MnSiN2 (space group Pna21), Sb substituting for Si, 1 in 8
functional: r²SCAN+rVV10
total spin moment ms of the cell: 1 μB
largest local magnetic moment (spin contribution): 3.908 μB